First-principles data

Q: What does r2SCAN+U give for Li3Ni2In3O8 (space group C2)?
A: The crystal density is 6.15 g/cm³ and the energy relative to competing phases is 27 meV/atom.

Task: estimate the r2SCAN result for double perovskite Cs2AgAsCl6 (space group Fm-3m).
Answer: crystal density 3.86 g/cm³, energy relative to competing phases 1 meV/atom and cohesive energy 2.92 eV/atom

Q: What does r2SCAN+U+rVV10 give for CaMn2Br6 (space group Pnnm)?
A: The crystal density is 4.13 g/cm³ and the energy relative to competing phases is 39 meV/atom.

Q: What does optB86b-vdW give for Li2PbI4 (space group P3m1)?
A: The crystal density is 4.71 g/cm³ and the energy relative to competing phases is 39 meV/atom.

Task: estimate the r2SCAN result for La5CAs3 (space group P63/mcm).
Answer: crystal density 6.53 g/cm³, energy relative to competing phases 75 meV/atom, cohesive energy 5.21 eV/atom and D(E_F) 0.63 per eV per atom

Q: What does r2SCAN+rVV10 give for GeF2 (space group I-4)?
A: The crystal density is 3.90 g/cm³, the energy relative to competing phases is 32 meV/atom and the cohesive energy is 4.14 eV/atom.
As measured, GeF2 (P212121) has a cohesive energy of 4.19 eV per atom (heats of formation). As measured, GeF2 (orthorhombic, P212121) has a density of 3.64 g/cm³ (298 K).

Task: estimate the r2SCAN+rVV10 result for HgAu2S2 (space group P41212).
Answer: crystal density 9.52 g/cm³, energy relative to competing phases -5 meV/atom and cohesive energy 3.04 eV/atom

Task: estimate the r2SCAN result for rutile HfO2.
Answer: crystal density 9.27 g/cm³ and cohesive energy 7.78 eV/atom
In experiments on HfO2 (phase not stated), the density is 10.2 g/cm³ and the cohesive energy is 7.98 eV per atom (atomization enthalpy at 298 K, from measured heats, thermochemical cycle).